DFT results

MgGa2SnN4 (magnesium gallium tin nitride) [I-42m]
functional: r2SCAN meta-GGA
remark: signs depend on the cell's orientation
second-harmonic generation coefficient d14: 5.29 pm/V